First-principles data

With rev-vdW-DF2//r2SCAN+rVV10, we obtain for BuSH adsorbed on α-cristobalite SiO2(101) with 4.9 single silanols per nm² (coverage 0.61 per nm², intact) (remark: the same calculation in r2SCAN+rVV10 missed its lab check) an adsorption energy E_ads (negative = exothermic) of -0.63 eV.